Simulation summary

K2 Nb1 O6 Sb1 (space group Pmm2, no. 25) | r2SCAN | D_calc 5.103 g/cc | average distance from each atom to its closest neighbor 2.124 Å | unit-cell parameter a 3.979 Å | b-axis lattice constant 7.933 Å | c lattice constant 4.008 Å | average nearest-neighbor distance at the 6-coordinate Sb site 1.991 Å
Cd1 Ga1 In1 O4 (space group R3m, no. 160) | PBE | D_calc 6.467 g/cc | average distance from each atom to its closest neighbor 2.064 Å | unit-cell parameter a 3.425 Å | c lattice constant 27.38 Å | average nearest-neighbor distance at the 4-coordinate Cd site 2.180 Å